crystal & space group & system & functional & electron affinity χ [eV] \\
\hline
rhombohedral Pb5Se2Te3 & R-3m & (11-20) surface plane, t_film = 8.9 Å & MS1 & 3.67 \\
zinc-blende BP & - & (110) surface plane, t_film = 19.2 Å & LDA & 5.40 \\
AcHO2 & P21/m & (100) surface, 8.7 Å film & HSE06 & 1.11 \\
CrSeBr & - & sheet & r2SCAN+rVV10 & 5.67 \\